Computed values

When aluminium tantalate (Pbcn) is calculated with DFT-PBE, the theoretical band-gap energy is 3.28 eV.